[DD-RSH-CAM] RbCa2Cl5 [No. 71], neutral O interstitial defect (O_i), cell size N_atoms = 32: computed widest DOS gap near the Fermi level E_F = 8.156 eV, computed E_LUMO − E_HOMO = 8.156 eV
[GAM] MoRu3Si2 [No. 123], substitutional Mn on the Ru site (Mn_Ru) (13-fold site), 1/12 substitution (remark: doubtful: it includes the strain energy of another functional's geometry): substitutional energy = 1.26 eV
[GGA-PBEsol] NbRu2RhAl2 [No. 99]: C33 = 336.1 GPa, C44 = 105.3 GPa, Poisson's ratio from the Hill-averaged bulk and shear moduli = 0.312, longitudinal acoustic velocity (polycrystalline average) = 6.237 km/s, transverse sound velocity v_t of the polycrystalline aggregate = 3.261 km/s, elastic Debye temperature θ_D = 450.4 K
[HSE06] Rh5PtAl6 [No. 12], substitutional Cd on the Al site (Cd_Al) (next to 6 Al, 2 Pt and 6 Rh), 1/18 substitution: electronic density of states near the Fermi level (within about 0.4 eV) = 0.236 states/eV per atom
[GGA-PBEsol] La6BiSb3Te2 [P-1], Ba substituting for La (next to 1 Bi, 3 Sb and 2 Te), 1 in 18: substitutional energy = 0.34 eV
[WC] CaZn3Ga (100) surface [No. 107], d_slab = 6.3 Å: electronic density of states near the Fermi level (within about 0.2 eV) = 0.543 states/eV per atom
[r²SCAN] Zr2Pd2Cu2GaIn [No. 115]: a-axis length = 4.506 angstrom, c-axis length = 6.474 angstrom, theoretical density = 8.931 g cm⁻³, average nearest-neighbour interatomic distance = 2.749 angstrom, mean interatomic distance between indium and its 8 nearest neighbouring atoms = 2.826 angstrom
[SevenNet-l3i5 (machine-learned potential)] Ti3Cu4Al2 (11-20) surface [No. 164], d_slab = 6.4 Å: surface energy per unit area = 1.49 J m⁻²
[MS1] NiAl5 [I4/mcm], Si substituting for Al (10-fold site), 1 in 40: electronic density of states near the Fermi level (within about 0.4 eV) = 0.274 states/eV per atom
[r2SCAN+SOC] CuGaGe [F-43m] (remark: doubtful: it includes the strain energy of another functional's geometry): formation energy from the elements = 0.03 eV per atom
[r²SCAN] Na4MgSiGeSe6 [No. 1]: computed electronic band gap = 2.79 eV
[r²SCAN] Ca3Ga2O6 [No. 139], substitutional N on the O site (N_O) (2-fold site), x_N = 16.7%: a-axis length = 3.778 angstrom, c-axis length = 19.19 angstrom, average distance from the dopant site to its nearest neighbor = 1.910 angstrom, change in average atomic volume = 1.872 %
[HSEsol] Pt5Pd3 [P4/mmm]: electronic density of states near the Fermi level (within about 0.2 eV) = 1.275 states/eV per atom
[r²SCAN] Hf2Ti2Al3 [No. 65], substitutional Zr on the Hf site (Zr_Hf), 1/8 substitution: a-axis length = 5.254 angstrom, unit-cell parameter b = 9.094 angstrom, c-axis length = 5.162 angstrom, average of the 15 shortest interatomic distances from the doping site = 3.115 angstrom, change in average atomic volume = 0.284 %
[GGA-PBEsol] cubic SrTiO3 [Pm-3m], As substituting for Ti, 1 in 8 (remark: doubtful): total spin magnetic moment of the cell = 0.258 μB, max. atomic spin moment m_s = 0.045 μB
[GGA-PBEsol] 2H-WSe2, substitutional Cr on the W site (Cr_W), 1/8 substitution: computed widest DOS gap near the Fermi level E_F = 0.719 eV, computed E_LUMO − E_HOMO = 0.719 eV; vs expt.: WSe2 (P63/mmc): band gap = 1.2 eV (n-type)